First-principles data

Task: estimate the RPBE ΔSCF on r2SCAN+rVV10 geometries result for a surface Rh atom (bonded to H and 9 Rh; level with the adsorbate-free surface's top heavy atom; one of 2 alike) beside reacted CH2 (split into CH (on Rh) and H (on Rh)) on bare Rh(111) surface (adsorbed at an areal density of 1.01/nm²) (remark: other products may be lower).
Answer: binding energy of the Rh 3d5/2 photoemission line (zero at the Fermi level, calibrated using one measured line) 306.75 eV and Rh 3d5/2 binding energy shift relative to the substrate peak -0.47 eV